- La2Ge2I [P6_3/mmc]: r²SCAN+rVV10 net magnetic moment 0.0 μB per atom
- Zr3Nb2NiBi3 [P6_3/mcm]: r2SCAN net magnetic moment 0.0 μB per atom
- Na6Ga19N18 [P3m1]: r2SCAN net magnetic moment 0.0 μB per atom
- PbBrCl [R-3m]: r2SCAN net magnetic moment 0.0 μB per atom
- La2MnPtO6 [R-3]: r2SCAN net magnetic moment 0.0 μB per atom
- Li2HgS2 [P-4m2]: r²SCAN+rVV10 net magnetic moment 0.0 μB per atom
- CaCr2B6 [Immm]: r2SCAN net magnetic moment 0.0 μB per atom
- Y8B9F8 [Amm2]: r²SCAN+rVV10 net magnetic moment 0.0 μB per atom
- CsGeF3 [R3m]: HSE06 net magnetic moment 0.0 μB per atom
- LiBaAgS2 [P3m1]: r²SCAN+rVV10 net magnetic moment 0.0 μB per atom
- HNO3 [Cmc2_1]: r²SCAN+rVV10 net magnetic moment 0.0 μB per atom
- La3Au [P4/mmm]: r2SCAN net magnetic moment 0.3 μB per atom